Simulation summary

| Crystal | Symmetry | Case | Theory | Remark | Result |
|---|---|---|---|---|---|
| Pd5AuCu4 | Amm2 | - | r2SCAN+D3(BJ) | - | density of states within about 0.4 eV of the Fermi level 0.763 states/eV per atom |
| tetragonal CdYb2S4 | I41/amd, no. 141 | neutral Cd on the S site (CdS), calculated in a cell of 28 atoms | r2SCAN+D4 | doubtful: a label or description may not fit the structure that was computed | density of states within about 0.4 eV of the Fermi level 3.774 states/eV per atom |
| hexagonal Fe3Y2Si | P63/mmc, no. 194 | - | HISS | - | density of states within about 0.4 eV of the Fermi level 0.467 states/eV per atom; spin polarisation near the Fermi level -32.01 %; largest spin moment on one atom 2.857 μB |
| orthorhombic Zn2AgMg5 | Fmmm, no. 69 | neutral interstitial O (O_i), calculated in a cell of 32 atoms | TM | - | density of states within about 0.4 eV of the Fermi level 0.312 states/eV per atom |
| trigonal CuMgCa | P31m, no. 157 | substitutional Au on the Cu site (AuCu) (next to 3 Ca and 6 Mg), site fraction 1/18 | GGA-PBEsol | - | density of states within about 0.4 eV of the Fermi level 0.612 states/eV per atom |
| rhombohedral W3Ti | R-3m, no. 166 | - | r2SCAN+SOC | - | density of states within about 0.4 eV of the Fermi level 0.787 states/eV per atom |
| cubic Al2Pd | Fm-3m, no. 225 | substitutional Pt on the Pd site (PtPd), doped with 6.25% platinum | HSE | doubtful | density of states within about 0.4 eV of the Fermi level 0.286 states/eV per atom |
| cubic In4Ni4Ca3 | I-43m, no. 217 | - | LDA | - | density of states within about 0.4 eV of the Fermi level 0.643 states/eV per atom |
| cubic nickel | Fm-3m, no. 225 | substitutional Hf dopant (HfNi), site fraction 1/27 | LDA | - | density of states within about 0.4 eV of the Fermi level 1.601 states/eV per atom; spin polarisation near the Fermi level -46.65 %; largest spin moment on one atom 0.543 μB |
| rhombohedral Ni7W6 | R-3m, no. 166 | - | HSE | - | density of states within about 0.4 eV of the Fermi level 0.700 states/eV per atom |
| Hf2ZrTi5N8 | R3m | W substituting for Ti (site 5 of 5), 20% W | GGA-PBEsol | - | density of states within about 0.4 eV of the Fermi level 0.395 states/eV per atom |
| tetragonal NiUAs2 | P4/nmm, no. 129 | neutral As self-interstitial (As_i), calculated in a cell of 32 atoms | GGA-PBEsol | - | density of states within about 0.4 eV of the Fermi level 1.492 states/eV per atom; net spin moment of the cell 0.007 μB; largest spin moment on one atom 1.628 μB |
| hexagonal Al3RhSc3Si2 | P-62m, no. 189 | - | HSE | - | density of states within about 0.4 eV of the Fermi level 0.260 states/eV per atom |
| tetragonal Al4Co2Fe | I4/mmm, no. 139 | neutral interstitial Xe (Xe_i), calculated in a cell of 28 atoms | r²SCAN | doubtful | density of states within about 0.4 eV of the Fermi level 0.418 states/eV per atom; spin polarisation near the Fermi level 1.26 %; net spin moment of the cell 0.118 μB; largest spin moment on one atom 1.496 μB |
| Ti2TaSn | P42/mmc | neutral Ti-on-Ta antisite, 32-atom cell | r²SCAN | - | density of states within about 0.4 eV of the Fermi level 1.329 states/eV per atom |
| monoclinic Ga4N2PAs | Pm, no. 6 | neutral P-site vacancy (VP), calculated in a cell of 32 atoms | GGA-PBEsol | - | density of states within about 0.4 eV of the Fermi level 0.112 states/eV per atom |